Compound & Space group & System & Method & Remark & Result \\
\hline
IrAl & Pm-3m & free-standing 0.64 nm thick (110) film, 3 atomic layers, with 7.9 F atoms/nm² adsorbed in an ordered layer on the top face & RPBE on rescaled r2SCAN geometries & - & density of states at the Fermi energy per conductor atom 0.501 states/(eV atom) \\
TaN & Fm-3m & randomly placed N vacancies, 5.8 per 100 lattice sites, or 12% of the N sites & LDA on PBEsol geometries & the perfect host distorts too & N(E$_{F}$) 0.33 states/(eV atom) \\
TiSi$_{2}$ (titanium disilicide) & Fddd & random distribution of titanium vacancies, Ti-site fraction 36%, overall site fraction 11.9/100 & DFT-PBEsol & - & N(E$_{F}$) 0.45 states/(eV atom) \\
Mo (molybdenum) & Im-3m & free-standing (110) slab, 0.89 nm thick,, number of atomic layers N = 4 & RPBE on rescaled r2SCAN geometries & - & N(E$_{F}$) 0.951 states/(eV atom) \\